Computed values

bare (100)-oriented silicon surface with asymmetric dimers in a primitive (2×2) pattern, surface Si atom (bonded to 3 Si, and to Cl of the adsorbate; 0.4 Å below the adsorbate-free surface's top heavy atom) beside reacted SiCl2 (split into ClSi (on Si) and Cl (on Si)), surface coverage 0.85 nm⁻² by PBEsol ΔSCF on r2SCAN+rVV10 geometries (remark: its lab check passed, but had no case like this; other products may be lower) -> Si 2p3/2 binding energy (referenced to the vacuum level of the adsorbate-free surface, calibrated to one measured line) 105.10 eV, Si 2p3/2 chemical shift referenced to the substrate's own Si 2p3/2 line 0.76 eV